First-principles data

Compound, Symmetry, Functional, Result
La2Pd3AlSn4, "P-4m2, tetragonal", r2SCAN, reflectance at 450 nm 49 %; reflectance at 550 nm 51 %; reflectance at 633 nm 52 %; reflectance at 650 nm 52 %
Na6PoO5, "I4mm, tetragonal", r2SCAN, hole effective mass in the ab plane 1.5 m_0; hole effective mass along c 2.1 m_0
In4SnS4, Pa-3, r2SCAN+rVV10, bulk/shear modulus ratio 1.86; speed of longitudinal sound waves 3.39 km/s; shear-wave speed c_s 1.90 km/s; mean sound speed 2.11 km/s; θ_D 211 K; minimum lattice thermal conductivity κ_min 0.45 W m⁻¹ K⁻¹
Ba2NiAs2, "C2/m, monoclinic", r2SCAN+rVV10, As 4p PDOS per atom integrated over occupied states 4.4; occupied As 4p band centre relative to E_F -2.25 eV
AuVS2, "R-3m, rhombohedral", r2SCAN, formation energy per atom -0.82 eV/atom
BaAcFeO4, I4mm, r2SCAN+U, magnetic moment per atom 0.00 μ_B/atom
CsRbGa2As2O7, Imm2, r2SCAN shifted to the HSE06 gap, refractive index n (λ → ∞) 1.70; high-frequency dielectric constant 2.89; optical constant n at 589 nm 1.73; birefringence in the long-wavelength limit 0.042; birefringence at a wavelength of 589 nm 0.047; Abbe no. 35
YFeNi4, "P-6m2, hexagonal", r2SCAN, ⟨V_Bader⟩(Y) 14.4 Å³; ⟨V_Bader⟩(Fe) 12.4 Å³; ⟨V_Bader⟩(Ni) 13.8 Å³